Computed values

1. amorphous HfO2 with 6.7 OH per nm², Cl atom (in C2H6ClSi; bonded to Si; accepting an H bond from O) of reacted SiMe2Cl2 (split into C2H6ClSi (on O) and Cl (on Hf)), coverage 0.84 per nm²: r2SCAN ΔSCF on r2SCAN+rVV10 geometries (remark: not checked against measurements; one small patch, and a learned potential made the glass; other products may be lower) core-level Cl 2p3/2 binding-energy shift (relative to Cl bonded to Si in gaseous SiMe2Cl2) -1.54 eV, initial-state part of the Cl 2p3/2 shift (relative to Cl bonded to Si in gaseous SiMe2Cl2) -0.67 eV, final-state (screening) part of the Cl 2p3/2 shift (relative to Cl bonded to Si in gaseous SiMe2Cl2) -0.87 eV